Calculated properties

Calculations on the Ca_Al-Y_Al associate in corundum (Al2O3) with HSE yield a (2+/+) defect level above the top of the valence band of 0.31 eV, a (2+/+) defect level below the bottom of the conduction band of 7.79 eV, a (+/0) defect level above the top of the valence band of 0.53 eV, a (+/0) defect level below the bottom of the conduction band of 7.58 eV, a (0/-) defect level above the top of the valence band of 1.18 eV and a (0/-) defect level below the bottom of the conduction band of 6.93 eV. Calculations on Si on V's site in ZnV2O6 (Pbcn) with r2SCAN with HSE06 band edges (remark: further charges may be stable) yield an emission linewidth at 300 K for electron capture by the 0 charge state of 0.59 eV. Calculations on Bi vacancy in BiMg2O2(PO4) (Pnma) with r2SCAN with HSE06 band edges yield a zero-phonon line for electron capture in charge state -2 of 1.94 eV, a reorganisation energy λ for electron capture by a centre of charge -2 of 1.03 eV, an avg. phonon energy (e⁻ capture at q = -2) of 58 meV, a lower bound on the Huang–Rhys factor S for electron capture in charge state -2 of 17.7, a classical barrier for nonradiative electron capture in the -2 charge state of 0.20 eV and a vertical emission energy for radiative electron capture by the -2 state of 0.92 eV. With r2SCAN+rVV10, we obtain for a random substitutional alloy of Ru0.067Hg0.933S (F-43m) a V/N of 25.1 Å³ per atom. Calculations on lithium tantalum oxide (Li7TaO6) (R3) with r²SCAN yield a nearest-neighbour bond length d(Li–O) of 1.86 Å and a nearest-neighbour bond length d(Ta–O) of 1.98 Å. Calculations on Si_i in hexagonal BN with DD-RSH-CAM yield a (-/2-) defect level above the top of the valence band of 5.52 eV and a (-/2-) defect level below the bottom of the conduction band of 1.22 eV. Calculations on Tb_Ga in ordered GaSb0.125As0.875 (F-43m) (site 16e at 0.62 0.62 0.62, in the growth that favours it most) with r2SCAN with HSE06 band edges yield a defect formation energy at mid-gap of 2.07 eV. Calculations on the (001) surface plane of weberite-type Gd3NbO7 (Cmcm) (terminated by 2 O over GdNb, from the bulk band edges) with r²SCAN yield an ionization energy of 5.18 eV. Calculations on the (110) surface plane of filled β-manganese Mo3Co2N (terminated by Mo over Mo2N2) with r²SCAN yield a work function Φ of 3.71 eV. With r2SCAN with HSE06 band edges, we obtain for Ta vacancy in Sr2InTaO6 (C2/m) (remark: further charges may be stable) a number of unpaired spins in charge state +3 of 0.00, a number of unpaired spins in charge state +1 of 0.00, a number of unpaired spins in charge state -1 of 0.00, a number of unpaired spins in charge state -3 of 0.00, a number of unpaired spins in charge state -4 of 1 and a number of unpaired spins in charge state -5 of 0.00. With r2SCAN with HSE06 band edges, we obtain for Zn on Be's site in BeZnSn2As4 (I-4) (in the growth that favours it most) a formation energy in the +1 charge state with the Fermi level at the valence band maximum of 0.57 eV and a formation energy in the 0 charge state with the Fermi level at the valence band maximum of 0.08 eV. With r²SCAN, we obtain for the (10-11) surface plane of intermetallic CeMgPt (P-62m) (terminated by a half layer of Ce over Mg) a mean specific surface energy of 1.16 J/m^2 and an average isotropic surface stress (positive = tensile) of 1.1 N/m. With r²SCAN, we obtain for the (100) surface plane of cubic ReO3 (terminated by a half layer of O over ReO2) a surface relaxation Δz of the outer O atoms (relative to the slab center, outward positive) of 0.13 Å. Calculations on the (110) surface plane of Ca8Sb5Te (I-4) (terminated by a half layer of Te over Ca) with r2SCAN+rVV10 yield a work function Φ of 4.18 eV. Calculations on zinc beryllium selenide (ZnBe2Se3) (Cc) with r2SCAN with HSE06 band edges yield a p-type doping limit above the VBM of -0.59 eV and an n-type doping limit (E_CBM − E_F) of 0.75 eV. With r²SCAN, we obtain for migration of the tantalum interstitial in orthorhombic YF3 (Pnma) (net charge +5) (remark: The lowest form's or the saddle's largest moves, in the smaller cell and then in HSE06, add up to over 0.8 Å, so HSE06's value is less sure) a migration energy barrier along the [0 1 0] direction of 1.53 eV and an E_m (3D, upper bound) of 1.81 eV. Calculations on In_Hf in ferroelectric orthorhombic HfO2 with r²SCAN (remark: the host may rearrange around In_Hf(+1)) yield a (+/0) defect level above the top of the valence band of -0.11 eV. With r²SCAN, we obtain for a random substitutional alloy of Ti2.5Hf2.5Si4 (P41212) a mixing enthalpy of 22.8 meV atom⁻¹, a mixing enthalpy interaction parameter of 0.164 eV per shared site, a density ρ of 7.60 g/cm3 and an excess volume relative to Vegard's law of 0.7 %. Calculations on migration of the gold interstitial in diamond-cubic C (Fd-3m) (singly negative) with r²SCAN yield a 3D migration barrier of 7.44 eV. With HSE, we obtain for interstitial H in NbO(AsO4) (P4/n) a (+/0) defect level above the top of the valence band of 3.84 eV, a (+/0) defect level below the bottom of the conduction band of 1.00 eV, a (0/-) defect level above the top of the valence band of 3.94 eV and a (0/-) defect level below the bottom of the conduction band of 0.90 eV. With r2SCAN+rVV10, we obtain for SrZnSbO (P3m1) a calculated energy band gap of 0.00 eV. With r²SCAN, we obtain for the (10-11) surface of Sc6WO12 (R-3) (ending in 2 O over Sc) an energy of filled surface states above the top of the valence band of 0.64 eV and a directionally averaged tensile surface stress of -2.1 N/m. Calculations on Al_C in rhombohedral B4C (site 3a at 0 0 0, in the growth that favours it most) with r2SCAN with HSE06 band edges yield a formation energy in the +2 charge state with the Fermi level at the valence band maximum of -0.64 eV, a formation energy in the +1 charge state with the Fermi level at the valence band maximum of -1.13 eV, a formation energy in the 0 charge state with the Fermi level at the valence band maximum of -0.02 eV and a formation energy in the -1 charge state with the Fermi level at the valence band maximum of 2.02 eV. With HSE, we obtain for the (001) surface plane of CaSb2F8 (C2/m) (terminated by Sb over F, from the bulk band edges) an ionization energy of 7.49 eV.